Calculated properties

Calculations on Y2Ca5Se8 in Immm (ion: Ca, by: vacancy, directions: 3) with r²SCAN (on a learned potential's structures, which DFT didn't relax again where its forces were small, with any size correction from that potential's own relaxations) yield a migration barrier for Ca by vacancies in all three directions of 1.51 eV.